DFT results

| Formula | Symmetry | Method | Plasma frequency [eV] | Fermi velocity vF (rms) [×10⁵ m/s] | Interconnect figure of merit ρλ [×10⁻¹⁶ Ω m²] |
|---|---|---|---|---|---|
| Ti2NiIr | Fm-3m | r2SCAN meta-GGA | 4.38 | 3.51 | 9.31 |